Calculated properties

Si + Ag system (two neutral atoms in free space), lowest electronic state identified; scalar-relativistic r2SCAN; energy difference ΔE between the second-lowest and lowest electronic configurations found at a separation of 1.4 Å 0.18 eV; energy difference ΔE between the second-lowest and lowest electronic configurations found at a separation of 1.6 Å 0.14 eV; energy difference ΔE between the second-lowest and lowest electronic configurations found at a separation of 1.8 Å 0.33 eV; energy difference ΔE between the second-lowest and lowest electronic configurations found at a separation of 2 Å 0.45 eV; energy difference ΔE between the second-lowest and lowest electronic configurations found at a separation of 2.2 Å 0.51 eV
an isolated pair of neutral Si and Rb atoms, lowest electronic state found; scalar-relativistic r2SCAN; energy difference ΔE between the second-lowest and lowest electronic configurations found at a separation of 0.25 Å 0.45 eV; energy difference ΔE between the second-lowest and lowest electronic configurations found at a separation of 0.3 Å 0.48 eV; energy difference ΔE between the second-lowest and lowest electronic configurations found at a separation of 0.4 Å 0.95 eV; energy difference ΔE between the second-lowest and lowest electronic configurations found at a separation of 0.45 Å 0.34 eV; energy difference ΔE between the second-lowest and lowest electronic configurations found at a separation of 0.5 Å 0.45 eV; energy difference ΔE between the second-lowest and lowest electronic configurations found at a separation of 0.6 Å 0.18 eV
Au + Hg system (two neutral atoms in free space), lowest electronic state identified; scalar-relativistic r2SCAN; energy difference ΔE between the second-lowest and lowest electronic configurations found at a separation of 1.5 Å 0.49 eV
an isolated pair of neutral H and Cr atoms, lowest electronic state found; scalar-relativistic r2SCAN; energy difference ΔE between the second-lowest and lowest electronic configurations found at a separation of 0.07 Å 0.93 eV; energy difference ΔE between the second-lowest and lowest electronic configurations found at a separation of 0.4 Å 0.90 eV; energy difference ΔE between the second-lowest and lowest electronic configurations found at a separation of 0.45 Å 0.81 eV; energy difference ΔE between the second-lowest and lowest electronic configurations found at a separation of 0.5 Å 0.73 eV; energy difference ΔE between the second-lowest and lowest electronic configurations found at a separation of 0.6 Å 0.69 eV; energy difference ΔE between the second-lowest and lowest electronic configurations found at a separation of 0.7 Å 0.83 eV
Si + Mn system (two neutral atoms in free space), lowest electronic state identified; scalar-relativistic r2SCAN; energy difference ΔE between the second-lowest and lowest electronic configurations found at a separation of 1.4 Å 0.32 eV; energy difference ΔE between the second-lowest and lowest electronic configurations found at a separation of 1.5 Å 0.49 eV; energy difference ΔE between the second-lowest and lowest electronic configurations found at a separation of 1.6 Å 0.65 eV; energy difference ΔE between the second-lowest and lowest electronic configurations found at a separation of 1.8 Å 0.94 eV; energy difference ΔE between the second-lowest and lowest electronic configurations found at a separation of 2 Å 0.86 eV
an isolated pair of neutral F and Ca atoms, lowest electronic state found; scalar-relativistic r2SCAN; energy difference ΔE between the second-lowest and lowest electronic configurations found at a separation of 0.7 Å 0.54 eV; energy difference ΔE between the second-lowest and lowest electronic configurations found at a separation of 0.8 Å 0.55 eV; energy difference ΔE between the second-lowest and lowest electronic configurations found at a separation of 0.9 Å 0.68 eV; energy difference ΔE between the second-lowest and lowest electronic configurations found at a separation of 1 Å 0.88 eV
F + Mo system (two neutral atoms in free space), lowest electronic state identified; scalar-relativistic r2SCAN; energy difference ΔE between the second-lowest and lowest electronic configurations found at a separation of 0.5 Å 0.30 eV; energy difference ΔE between the second-lowest and lowest electronic configurations found at a separation of 0.6 Å 0.77 eV; energy difference ΔE between the second-lowest and lowest electronic configurations found at a separation of 0.9 Å 0.92 eV; energy difference ΔE between the second-lowest and lowest electronic configurations found at a separation of 1 Å 0.30 eV; energy difference ΔE between the second-lowest and lowest electronic configurations found at a separation of 1.1 Å 0.18 eV; energy difference ΔE between the second-lowest and lowest electronic configurations found at a separation of 1.2 Å 0.48 eV
He + Ta system (two neutral atoms in free space), lowest electronic state identified; scalar-relativistic r2SCAN; energy difference ΔE between the second-lowest and lowest electronic configurations found at a separation of 0.6 Å 0.40 eV; energy difference ΔE between the second-lowest and lowest electronic configurations found at a separation of 0.7 Å 0.26 eV; energy difference ΔE between the second-lowest and lowest electronic configurations found at a separation of 0.8 Å 0.24 eV; energy difference ΔE between the second-lowest and lowest electronic configurations found at a separation of 0.9 Å 0.31 eV; energy difference ΔE between the second-lowest and lowest electronic configurations found at a separation of 1 Å 0.44 eV; energy difference ΔE between the second-lowest and lowest electronic configurations found at a separation of 1.1 Å 0.37 eV
an isolated pair of neutral Na and Al atoms, lowest electronic state found; scalar-relativistic r2SCAN; energy difference ΔE between the second-lowest and lowest electronic configurations found at a separation of 1.2 Å 0.73 eV; energy difference ΔE between the second-lowest and lowest electronic configurations found at a separation of 1.3 Å 0.73 eV; energy difference ΔE between the second-lowest and lowest electronic configurations found at a separation of 1.4 Å 0.70 eV; energy difference ΔE between the second-lowest and lowest electronic configurations found at a separation of 1.5 Å 0.64 eV; energy difference ΔE between the second-lowest and lowest electronic configurations found at a separation of 1.6 Å 0.55 eV; energy difference ΔE between the second-lowest and lowest electronic configurations found at a separation of 1.8 Å 0.29 eV
Al + Co system (two neutral atoms in free space), lowest electronic state identified; scalar-relativistic r2SCAN; energy difference ΔE between the second-lowest and lowest electronic configurations found at a separation of 1.1 Å 0.56 eV; energy difference ΔE between the second-lowest and lowest electronic configurations found at a separation of 1.2 Å 0.64 eV; energy difference ΔE between the second-lowest and lowest electronic configurations found at a separation of 1.3 Å 0.04 eV; energy difference ΔE between the second-lowest and lowest electronic configurations found at a separation of 1.4 Å 0.56 eV; energy difference ΔE between the second-lowest and lowest electronic configurations found at a separation of 1.5 Å 0.99 eV; energy difference ΔE between the second-lowest and lowest electronic configurations found at a separation of 2 Å 0.42 eV
Rh + Sb system (two neutral atoms in free space), lowest electronic state identified; scalar-relativistic r2SCAN; energy difference ΔE between the second-lowest and lowest electronic configurations found at a separation of 1 Å 0.44 eV; energy difference ΔE between the second-lowest and lowest electronic configurations found at a separation of 1.1 Å 0.05 eV; energy difference ΔE between the second-lowest and lowest electronic configurations found at a separation of 1.2 Å 0.99 eV; energy difference ΔE between the second-lowest and lowest electronic configurations found at a separation of 1.3 Å 0.36 eV; energy difference ΔE between the second-lowest and lowest electronic configurations found at a separation of 1.4 Å 0.32 eV; energy difference ΔE between the second-lowest and lowest electronic configurations found at a separation of 1.5 Å 0.10 eV
Al + Rb system (two neutral atoms in free space), lowest electronic state identified; scalar-relativistic r2SCAN; energy difference ΔE between the second-lowest and lowest electronic configurations found at a separation of 0.25 Å 0.02 eV; energy difference ΔE between the second-lowest and lowest electronic configurations found at a separation of 0.35 Å 0.69 eV; energy difference ΔE between the second-lowest and lowest electronic configurations found at a separation of 0.4 Å 0.01 eV; energy difference ΔE between the second-lowest and lowest electronic configurations found at a separation of 0.45 Å 0.22 eV; energy difference ΔE between the second-lowest and lowest electronic configurations found at a separation of 0.5 Å 0.19 eV; energy difference ΔE between the second-lowest and lowest electronic configurations found at a separation of 0.6 Å 0.29 eV
an isolated pair of neutral Ca and Hg atoms, lowest electronic state found; scalar-relativistic r2SCAN; energy difference ΔE between the second-lowest and lowest electronic configurations found at a separation of 2.8 Å 0.45 eV; energy difference ΔE between the second-lowest and lowest electronic configurations found at a separation of 3 Å 0.64 eV; energy difference ΔE between the second-lowest and lowest electronic configurations found at a separation of 3.25 Å 0.84 eV
Co + As system (two neutral atoms in free space), lowest electronic state identified; scalar-relativistic r2SCAN; energy difference ΔE between the second-lowest and lowest electronic configurations found at a separation of 0.7 Å 0.79 eV; energy difference ΔE between the second-lowest and lowest electronic configurations found at a separation of 0.8 Å 0.10 eV; energy difference ΔE between the second-lowest and lowest electronic configurations found at a separation of 0.9 Å 0.04 eV; energy difference ΔE between the second-lowest and lowest electronic configurations found at a separation of 1 Å 0.83 eV; energy difference ΔE between the second-lowest and lowest electronic configurations found at a separation of 1.1 Å 0.03 eV; energy difference ΔE between the second-lowest and lowest electronic configurations found at a separation of 1.2 Å 0.14 eV
Cr + Pb system (two neutral atoms in free space), lowest electronic state identified; scalar-relativistic r2SCAN; energy difference ΔE between the second-lowest and lowest electronic configurations found at a separation of 2.4 Å 0.15 eV
isolated neutral Hf–Hf atom pair, lowest electronic state identified; scalar-relativistic r2SCAN; energy difference ΔE between the second-lowest and lowest electronic configurations found at a separation of 1.2 Å 0.71 eV; energy difference ΔE between the second-lowest and lowest electronic configurations found at a separation of 1.3 Å 0.09 eV; energy difference ΔE between the second-lowest and lowest electronic configurations found at a separation of 1.4 Å 0.22 eV; energy difference ΔE between the second-lowest and lowest electronic configurations found at a separation of 1.5 Å 0.44 eV; energy difference ΔE between the second-lowest and lowest electronic configurations found at a separation of 1.6 Å 0.43 eV; energy difference ΔE between the second-lowest and lowest electronic configurations found at a separation of 1.8 Å 0.16 eV